First-principles data

Calculations on La₂AsTe [P4/mmm, tetragonal] with MS1 yield a ΔHf of -1.7 eV atom⁻¹.

With revTPSS, we obtain for Ga₃Al₃N₂As₄ [P3m1, trigonal] (remark: doubtful: it includes the strain energy of another functional's geometry) a ΔHf of -0.2 eV atom⁻¹.

Calculations on BaVN₂ [P4/nmm, tetragonal] with r²SCAN yield a ΔHf of -1.1 eV atom⁻¹.

With GGA-PBEsol, we obtain for HfPtAl [P63/mmc] a ΔHf of -0.9 eV atom⁻¹.

Calculations on HfCu₃S₄ [P4̄3m, cubic] with r2SCAN+SOC yield a ΔHf of -0.7 eV atom⁻¹.

Calculations on Hf3ZrO8 [P2/m] with GGA-PBEsol yield a ΔHf of -3.5 eV atom⁻¹.

Calculations on diyttrium carbide electride [R3̄m, rhombohedral] with RPA@r2SCAN yield a ΔHf of -0.5 eV atom⁻¹.

With r²SCAN, we obtain for Ta₂Ru₆Al₃Zn [I4mm, tetragonal] a ΔHf of -0.6 eV atom⁻¹.